DFT results

Q: What does r²SCAN give for NiGe2 (Cmce) (biaxial ε∥ = +1%, (010) plane)?
A: The density of states within about 0.4 eV of the Fermi level is 0.359 states/eV per atom and the mean in-plane stress, positive in tension is 2.294 GPa.

Q: What does r2SCAN+D3(BJ) give for Te3As4 (R-3m) (under uniaxial strain of -1.5% in the [0001] direction) (remark: doubtful: the k-mesh, or the interpolation on it, may be too coarse)?
A: The density of states within about 0.4 eV of the Fermi level is 0.186 states/eV per atom.